r²SCAN predicts that CrRh4 in I4/m has a Cr 3d electron count per atom (filled states) of 4.8, a centroid of the occupied Cr 3d PDOS (E_F = 0) of -2.32 eV, a Rh 4d electron count per atom (filled states) of 8.2 and a centroid of the occupied Rh 4d PDOS (E_F = 0) of -3.09 eV. r²SCAN predicts that barium cuprate in R3̄m, rhombohedral has an elastic constant C11 of 65.2 GPa, an elastic constant C12 of 36.4 GPa, an elastic constant C13 of 43.8 GPa, an elastic constant C33 of 108 GPa, an elastic constant C44 of 7.6 GPa and an elastic constant C14 of -4.8 GPa. HSE predicts that Li2MgVO4 in P2/m has a theoretical lowest direct bandgap of 3.15 eV. r²SCAN predicts that Mo₂Rh₉Cu in P4/mmm, tetragonal has an optical dielectric constant (real part, 633 nm) of -26 and an optical dielectric constant (imaginary part, 633 nm) of 57. r²SCAN shifted to the HSE06 gap predicts that Cu₂MgSe₂ in Pnnm, orthorhombic has a theoretical blueshift of the absorption onset from the bandgap of 0.06 eV, a photon energy at which the direct absorption coefficient reaches 10 μm⁻¹ of 2.89 eV, a direct optical absorption coefficient α at λ = 589 nm of 5.7 per μm and a η_max of an ideal 0.5 μm thick solar cell (direct transitions only) of 31.0 %. r²SCAN gives BaSr2CaRh in P4/mmm a shortest Ca–Rh distance of 2.88 Å, a shortest Sr–Rh distance of 3.00 Å and a shortest Ba–Sr distance of 4.16 Å. r²SCAN predicts that KNa₇Pb₂O₇ in P2₁/c, monoclinic has a main component V_zz of the EFG tensor at K of -1.88 ×10²¹ V/m², an EFG asymmetry parameter η at the K site of 0.44, a magnitude of C_Q(K) of 2.75 MHz and a max. NQR freq. (K) of 1.42 MHz. r²SCAN gives SrPtSn2 in Cmcm an orbital-resolved DOS at E_F for Sr 4d (eV⁻¹ per Sr atom) of 0.36, an orbital-resolved DOS at E_F for Pt 5d (eV⁻¹ per Pt atom) of 0.25, an orbital-resolved DOS at E_F for Sn 5s (eV⁻¹ per Sn atom) of 0.049 and an orbital-resolved DOS at E_F for Sn 5p (eV⁻¹ per Sn atom) of 0.38. r²SCAN+rVV10 predicts that C₁₄H₁₀N₄S₂ in P2₁/c, monoclinic has a formation energy of 0.08 eV/atom. r²SCAN predicts that LiTlF4 in I41/a has an electron effective mass for density of states calculations of 0.57 mₑ, an effective conduction band density of states (300 K) of 1.1e+19 per cm³, an energy offset of the second conduction band from the first of 2.68 eV, an effective mass of a hole (m*_h) of 8.9 mₑ, a density of states effective mass of holes of 26 mₑ and an effective valence band density of states (300 K) of 3.4e+21 per cm³. r²SCAN gives Ba₂Al₃Si₂ in C2/m, monoclinic a bare conduction-electron plasma energy E_p of 2.98 eV, a lowest bare plasma energy over all polarisations of 2.38 eV, a lowest plasmon excitation energy of 11.38 eV, a solar absorptance of an opaque sample of 54 %, a T_lum (film thickness 10 nm) of 26 % and a hyperbolic spectral bandwidth Δ(ħω) of 0.00 eV. r²SCAN+rVV10 gives Cs6SrBr8 in R-3 a cell volume per atom of 43.2 Å³ per atom. r²SCAN shifted to the HSE06 gap gives Cs2Na3TlO4 in P21/c a long-wavelength limit of the optical refractive index n_∞ of 1.87, an optical permittivity ε_opt of 3.48, a n(589 nm) of 1.95, a birefringence Δn at long wavelengths of 0.029, a birefringence value (Δn) at λ = 589 nm of 0.032 and an Abbe's number of 11. r²SCAN predicts that Mg₂Rh₃In₅ in C2/c, monoclinic has a theoretical E_gap of 0.00 eV. r²SCAN+rVV10 predicts that C₁₈H₁₈N₂O₆ in P1̄, triclinic has a CBM effective mass of 2.80 mₑ. r²SCAN gives La8PdSn2 in C2/m a DOS at E_F of 0.92 per eV per atom.